First-principles data

DFT (PBEsol) predicts that WPdNi2Ge2 (space group P4mm) has a near-Fermi-level density of states (DOS, window half-width ≈ 0.2 eV) of 0.770 states/eV per atom, a shear modulus (VRH average) of 59.62 GPa, a VRH Young's modulus of 163.3 GPa, a C11 of 250.6 GPa, a C12 of 180.1 GPa and a C13 of 175.4 GPa.
DFT (PBEsol) gives Cd5HgS3Te3 (space group Cm) (under biaxial strain of +1.6% in the (001) plane) (remark: doubtful: the gap is so narrow that the bands may be inverted) a me* of 0.05 m0.
DFT (r2SCAN) gives Ni2CoCuIn8 (space group P422) (same cell size and shape as Ni2AgCuIn8) an average nearest-neighbor distance of 2.733 Å and a ⟨d⟩ from the Co site to its 10 NNs of 2.776 Å.
DFT (LDA) predicts that ScGa (space group Pnma) (on the lattice of ScSi) has a near-Fermi-level density of states (DOS, window half-width ≈ 0.2 eV) of 0.799 states/eV per atom.
SevenNet-0 (machine-learned potential) gives ordered Nb3Al0.5Ga0.5 (space group P-4m2) a C44 of 41.25 GPa, a VRH Poisson's ratio of 0.370, a longitudinal sound velocity vl (polycrystalline) of 5.420 km/s, a vt (polycrystal) of 2.465 km/s and a Debye temperature from elastic constants of 318.0 K.
DFT (r2SCAN) gives Cu3Se2 (space group R32) a near-Fermi-level density of states (DOS, window half-width ≈ 0.2 eV) of 0.859 states/eV per atom, a shear modulus (VRH average) of 20.09 GPa, a VRH Young's modulus of 55.47 GPa, a C11 of 112.8 GPa, a C12 of 58.67 GPa and a C13 of 65.89 GPa.
rSCAN gives K2Mg2SbBi (space group Pmma) (remark: doubtful: it includes the strain energy of another functional's geometry) a relative energy vs. P4mm ordering of -0.377 meV atom⁻¹.
DFT (LDA) gives In2Al2P3Sb (space group R3m) (remark: doubtful: it includes the strain energy of another functional's geometry) an E_f of -0.24 eV/atom.